Calculated properties

[a dielectric-dependent hybrid + spin-orbit coupling] AgTa0.25Nb0.75O3/K0.5Na0.5NbO3 on K0.5Na0.5NbO3(001): hole barrier from AgTa₀.₂₅Nb₀.₇₅O₃ into K₀.₅Na₀.₅NbO₃ = 0.649 eV, calculated band gap of AgTa₀.₂₅Nb₀.₇₅O₃ = 2.444 eV, calculated band gap of K₀.₅Na₀.₅NbO₃ = 3.067 eV
[a dielectric-dependent hybrid + spin-orbit coupling] LaSc0.75Y0.25O3/LaInO3 on Ba0.5Pb0.5SnO3(001): hole barrier from LaSc₀.₇₅Y₀.₂₅O₃ into LaInO₃ = -0.184 eV, calculated band gap of LaSc₀.₇₅Y₀.₂₅O₃ = 6.271 eV, calculated band gap of LaInO₃ = 4.824 eV
[HSE06 + spin-orbit coupling] Zn0.4375Mg0.5625S0.25Se0.75/Ge on Ge(110): hole barrier from Zn₀.₄₃₇₅Mg₀.₅₆₂₅S₀.₂₅Se₀.₇₅ into Ge = -2.136 eV, calculated band gap of Zn₀.₄₃₇₅Mg₀.₅₆₂₅S₀.₂₅Se₀.₇₅ = 3.077 eV, calculated band gap of Ge = 0.716 eV
[HSE06 + spin-orbit coupling] Hg₀.₁₈₇₅Zn₀.₈₁₂₅S₀.₂₅Se₀.₇₅/Ge interface grown on Ge(110): hole barrier from Hg₀.₁₈₇₅Zn₀.₈₁₂₅S₀.₂₅Se₀.₇₅ into Ge = -1.307 eV, calculated band gap of Hg₀.₁₈₇₅Zn₀.₈₁₂₅S₀.₂₅Se₀.₇₅ = 1.835 eV, calculated band gap of Ge = 0.716 eV
[a dielectric-dependent hybrid + spin-orbit coupling] NaTaO₃/KTaO₃ interface grown on CaSnO₃(001): hole barrier from NaTaO₃ into KTaO₃ = 0.027 eV, calculated band gap of NaTaO₃ = 4.192 eV, calculated band gap of KTaO₃ = 3.811 eV
[HSE06 + spin-orbit coupling] AlGaN (93.75% Al)/AlGaN (25% Al) interface grown on GaN(0001) (remark: this method failed a lab check: barrier for holes): hole barrier from Al₀.₉₃₇₅Ga₀.₀₆₂₅N into Al₀.₂₅Ga₀.₇₅N = -0.293 eV
[a dielectric-dependent hybrid + spin-orbit coupling] LaInO₃/Sr₀.₅Pb₀.₅HfO₃ interface grown on Sr₀.₅Pb₀.₅HfO₃(001): hole barrier from LaInO₃ into Sr₀.₅Pb₀.₅HfO₃ = -0.548 eV, calculated band gap of LaInO₃ = 4.828 eV, calculated band gap of Sr₀.₅Pb₀.₅HfO₃ = 4.271 eV
[a dielectric-dependent hybrid + spin-orbit coupling] β-(Al₀.₇₅In₀.₂₅)₂O₃/β-Ga₂O₃ interface grown on β-Ga₂O₃(2̄01) (remark: this method failed a lab check: barrier for holes): hole barrier from β-(Al0.75In0.25)2O3 into β-Ga2O3 = -0.047 eV
[HSE06 + spin-orbit coupling] InAlP (43.75% In)/AlAs interface grown on In₀.₄₃₇₅Al₀.₅₆₂₅P(001): hole barrier from In₀.₄₃₇₅Al₀.₅₆₂₅P into AlAs = -0.265 eV, calculated band gap of AlAs = 1.967 eV
[HSE06 + spin-orbit coupling] AlN/Al0.625Ga0.375N on AlN(0001) (remark: this method failed a lab check: barrier for holes): hole barrier from AlN into Al₀.₆₂₅Ga₀.₃₇₅N = -0.300 eV
[a dielectric-dependent hybrid + spin-orbit coupling] PbHf₀.₇₅Ti₀.₂₅O₃/PbSnO₃ interface grown on KTaO₃(001): hole barrier from PbHf₀.₇₅Ti₀.₂₅O₃ into PbSnO₃ = 0.456 eV, calculated band gap of PbHf₀.₇₅Ti₀.₂₅O₃ = 2.984 eV, calculated band gap of PbSnO₃ = 3.183 eV
[a dielectric-dependent hybrid + spin-orbit coupling] KTaO₃/YScO₃ interface grown on SrTiO₃(001): hole barrier from KTaO₃ into YScO₃ = -0.120 eV, calculated band gap of KTaO₃ = 3.854 eV, calculated band gap of YScO₃ = 6.835 eV
[a dielectric-dependent hybrid + spin-orbit coupling] PbSnO₃/Sr₀.₅Pb₀.₅SnO₃ interface grown on Sr₀.₅Pb₀.₅SnO₃(001): hole barrier from PbSnO₃ into Sr₀.₅Pb₀.₅SnO₃ = 0.150 eV, calculated band gap of PbSnO₃ = 3.000 eV, calculated band gap of Sr₀.₅Pb₀.₅SnO₃ = 3.290 eV
[HSE06 + spin-orbit coupling] Si0.09375Ge0.90625/GaAs0.125P0.625Sb0.25 on Si0.09375Ge0.90625(110): hole barrier from Si₀.₀₉₃₇₅Ge₀.₉₀₆₂₅ into GaAs₀.₁₂₅P₀.₆₂₅Sb₀.₂₅ = 0.434 eV, calculated band gap of Si₀.₀₉₃₇₅Ge₀.₉₀₆₂₅ = 0.811 eV, calculated band gap of GaAs₀.₁₂₅P₀.₆₂₅Sb₀.₂₅ = 1.556 eV
[HSE06 + spin-orbit coupling] AlGaN (68.75% Al)/AlGaN (43.75% Al) interface grown on Al₀.₆₂₅Ga₀.₃₇₅N(0001) (remark: this method failed a lab check: barrier for holes): hole barrier from Al₀.₆₈₇₅Ga₀.₃₁₂₅N into Al₀.₄₃₇₅Ga₀.₅₆₂₅N = -0.180 eV
[HSE06 + spin-orbit coupling] CdZnO (25% Cd)/CdZnO (6.25% Cd) interface grown on In₀.₃₁₂₅Ga₀.₆₈₇₅N(0001) (remark: this method failed a lab check: barrier for holes): hole barrier from Cd₀.₂₅Zn₀.₇₅O into Cd₀.₀₆₂₅Zn₀.₉₃₇₅O = 0.047 eV